First-principles data

[r²SCAN+rVV10] MoO₂(100) (P4₂/mnm) on a LaAlO₃(101̄4) (R3̄c) substrate: shortest distance across = 1.90 Å, interface dipole = 2.20 eV
[r²SCAN+rVV10] TaAs(103) (I4₁md) on a NaYS₂(0001) (R3̄m) substrate: shortest distance across = 2.93 Å, interface dipole = 1.39 eV
[r²SCAN+rVV10] ZrC(100) (Fm3̄m) on an Ag₂GeO₃(001) (P2₁2₁2₁) substrate (remark: this method failed a lab check: work of separation): work of separation = 1.99 J/m²
[r²SCAN+rVV10] Im-3m Li(110) on Pm-3m RuAl(110): work of separation = 2.37 J/m², shortest distance across = 2.65 Å, contact potential = -1.51 eV
[r2SCAN] Rh3Ir2 (space group P21/m): bulk modulus = 321 GPa
[r²SCAN+rVV10 with HSE06 band edges] MgO(100) (Fm3̄m) grown on BaMgF₄(010) (Cmc2₁): valence offset (film less substrate) = 4.17 eV, conduction offset (film less substrate) = 1.40 eV
[r²SCAN+rVV10] Fm-3m Al(100) on Fd-3m Si(100), fit 4: shortest distance across = 2.44 Å, interface dipole = -0.253 eV
[r2SCAN] Sr2CdWO6 (space group P21/c): density = 6.90 g/cm³, energy above competing phases = -6 meV/atom, cohesive energy = 5.60 eV/atom
[r²SCAN+rVV10] P6/mmm YB2(10-11) on Pnma TiB(001): shortest distance across = 1.70 Å
[r²SCAN+rVV10] TaB(111) (Cmcm) on a NaMgF₃(001) (Pnma) substrate: shortest distance across = 2.08 Å, interface dipole = 1.13 eV
[r²SCAN+rVV10 with HSE06 band edges] Na₂Te(111) (Fm3̄m) grown on SrCaSi(100) (Pnma): valence offset (film less substrate) = -2.07 eV, conduction offset (film less substrate) = -0.195 eV
[r²SCAN+rVV10 with HSE06 band edges] PtS(110) (P4₂/mmc) grown on Cu₂CdGeS₄(110) (Pmn2₁): valence offset (film less substrate) = 0.306 eV, conduction offset (film less substrate) = 0.175 eV